Calculated properties

[DFT-LDA] Ba3 O9 W2 [R3̄m], at 1.5 gigapascals: calculated band gap = 2.67 eV